ωB97M-V/SMD//B3LYP-D4 with 12 explicit outer waters and a learned potential's vibrations run on aqueous conversion of [In(C2H7O7P2)(H2O)4]²⁺ (octahedral, singlet, ligand bound by 2 phosphoryl O, protonated at alcohol O and phosphoryl O ×3) to [In(C2H7O7P2)(H2O)6]²⁺ (pentagonal bipyramidal, singlet, ligand bound by 1 phosphoryl O, protonated at alcohol O and phosphoryl O ×3), balanced by liquid water; ligand, in any protonation state: 1-hydroxyethane-1,1-diphosphonate (remark: not checked against measurements; unsure by about 10 kJ/mol) finished: Gibbs energy change under standard-state conditions at 25 °C = 34.0 kJ/mol
r2SCAN+rVV10 run on single Ti atom on freestanding 1H-MoS2 monolayer with two adjacent S vacancies in the top S layer, adsorbed from below finished: Bader partial charge of titanium = 1.32 e, Hirshfeld moment on Ti = 1.77 μB, net magnetic moment (spin) = 2 μB, shortest titanium–sulfur distance = 2.37 Å, shortest titanium–molybdenum distance = 3.03 Å
harmonic transition-state theory on RPBE//rev-vdW-DF2 run on Al(CH3)3Cl(ads) → Al(CH3)3(ads) + Cl(ads) on Al3Sc(111) with mixed Al/Sc termination (remark: an adsorbate has partly split; the path may rise further; only an estimate, as no saddle converged) finished: log10 of the rate constant of the forward reaction in s⁻¹ at 200 °C = 9.7, log10 of the rate constant of the forward reaction in s⁻¹ at 300 °C = 10.0, log10 of the rate constant of the forward reaction in s⁻¹ at 400 °C = 10.3
ωB97M-V without VV10//ωB97X-D3(BJ) run on gaseous Mo(CO)(NH3), name: ammine(carbonyl)molybdenum (remark: not checked against measurements) finished: mean static electronic polarizability ⟨α⟩ = 15.0 Å3
B3LYP-D4/C-PCM run on the first transition state in the aqueous cleavage of the Ge-Ge bond of Ge(GeH3)(OH)2-GeH3 (a cluster model of germanium) by H3PO4, 3 further explicit waters, etchant at 1 mol/L, associative path; at this point: Ge-O forms and H transfer finished: Ge-Ge bond distance (bond to the leaving group) = 2.444 Å, imaginary frequency (absolute value) = 55 cm⁻¹, length of the forming Ge–O bond = 2.051 Å, forming bond–leaving group bond angle = 100 °
r2SCAN + dilute-defect thermodynamics run on cubic CoSi2 (cobalt disilicide) (Fm-3m, no. 225), Si interstitial (Si_i), forcing a single Co atom off its regular site (remark: not checked against measurements) finished: effective defect formation energy in the stoichiometric compound at low temperature = 1.43 eV
r2SCAN on HSE06 geometries run on α-quartz silica (P3_221, no. 154), Cr substitutional on Si (Cr_Si), charge -1, spin 3/2, about C2 symmetry, nucleus: O with 2 Si at 1.60 to 1.63 Å, 3.62 Å from the atom with the most spin, mean of 2 alike (remark: in a test radical the isotropic part was over 25% off the all-electron value) finished: isotropic ¹⁷O HFCC = -0.91 MHz, ¹⁷O dipolar hyperfine coupling T (A∥ = a_iso + 2T) = -0.23 MHz
HSE06 ΔSCF on r2SCAN geometries run on amorphous InGaZnO4, O atom (neighbours Ga at 1.96 Å (which has 4 O), In at 2.12 Å (5 O), Zn at 2.16 Å (4 O), In at 2.23 Å (5 O); 2.07 Å from the defect) at an O vacancy holding one H (charge -1; as H on metal; the missing O was bonded to 1 In, 2 Ga and 1 Zn; nearest metals Ga at 1.8 Å, Ga at 2.1 Å, In at 2.3 Å, Zn at 2.4 Å and In at 3.7 Å) (remark: not checked against measurements; a learned potential made the glass; metals trap two of the electrons, and in HSE06 such forms are almost never as stable as charge +1; without the cell's charged background, about 0.2 eV higher per unit of positive charge) finished: core-electron binding energy shift ΔCEBE of O 1s from the O mean in the defect-free film = 0.67 eV
rev-vdW-DF2 run on HI* → H* + I* on the Si-terminated IrSi(011) surface (b < a < c setting) (remark: this method missed its lab check; the saddle is mainly another motion than the bond's breaking) finished: ETS − EIS, with the adsorbed reactant as initial state = 0.10 eV, transition-state energy referenced to the vapour-phase reactant = -0.33 eV
PBEsol + Boltzmann transport run on tetragonal tin monophosphide (remark: the same calculation in r2SCAN missed its lab check) finished: electron-phonon resistivity at 673 K along [100] = 13.4 μΩ·cm, phonon-limited electrical resistivity along c at 673 K = 67.6 μΩ·cm, directionally averaged electron-phonon resistivity at 673 K = 18.3 μΩ·cm
r2SCAN+rVV10 run on clean (0001)-oriented α-Al2O3 surface, surface O atom (bonded to 5 Al; 2.2 Å below the adsorbate-free surface's top heavy atom; one of 2 alike) beside reacted AlMe3 (split into CH3Al (on O) and 2 × CH3 (on Al)), adsorbate coverage of 0.73 per nm² (remark: other products may be lower) finished: shortest O–Al bond length = 1.86 Å, O-Al bond length (max) = 2.11 Å
r2SCAN+rVV10//rev-vdW-DF2 run on BH2Cl(a) → BHCl(a) + H(a) on the Ni(111) facet (remark: the same calculation in rev-vdW-DF2 missed its lab check) finished: ETS − EIS, with the adsorbed reactant as initial state = 0.33 eV, transition-state energy referenced to the vapour-phase reactant = -1.93 eV